Calculated properties

Task: estimate the RPA@r2SCAN result for Be5Ti (space group P6/mmm).
Answer: ΔH$_{f}$ -0.21 eV/atom

Q: What does DFT-LDA give for Ba$_{2}$SeH$_{2}$ (space group I4/mmm, #139)?
A: The ΔH$_{f}$ is -1.20 eV/atom.

Q: What does optPBE-vdW give for Zr$_{2}$Ir (space group I4/mmm, #139)?
A: The ΔH$_{f}$ is -0.66 eV/atom.

Task: estimate the SevenNet-l3i5 (machine-learned potential) result for Hf$_{4}$CF$_{3}$ (space group Pm-3m, #221).
Answer: ΔH$_{f}$ -1.31 eV/atom

Task: estimate the AM05 result for LiAgSe (space group F-43m, #216).
Answer: ΔH$_{f}$ -0.63 eV/atom

Q: What does r²SCAN give for CsAlTe$_{2}$ (space group C2/c, #15)?
A: The ΔH$_{f}$ is -1.02 eV/atom.

Q: What does DFT-LDA give for Pd$_{2}$InGa (space group Fm-3m, #225)?
A: The ΔH$_{f}$ is -0.54 eV/atom.

Task: estimate the r²SCAN result for GaSnSb (space group P-3m1, #164).
Answer: ΔH$_{f}$ -0.09 eV/atom